We ran PBE on the neutral Ge vacancy (V<sub>Ge</sub>) (9-fold site) in Ta<sub>5</sub>Ge<sub>3</sub> (#69) (32-atom cell, Ta-rich) and found that its E<sub>f</sub> is 0.69 eV. When the neutral Se vacancy (V<sub>Se</sub>) in ordered ZnS<sub>0.5</sub>Se<sub>0.5</sub> (#115) (32-atom cell, from the pure elements) is calculated with PBEsol, the E<sub>f</sub> is 3.43 eV. When the neutral As vacancy (V<sub>As</sub>) in zinc blende AlAs (54-atom cell, As-rich) is calculated with LDA, the E<sub>f</sub> is 3.96 eV. When neutral Li at an interstitial site (Li<sub>i</sub>) in CuO (#131) (32-atom cell, Cu-rich) is calculated with PBEsol, the E<sub>f</sub> is -0.61 eV.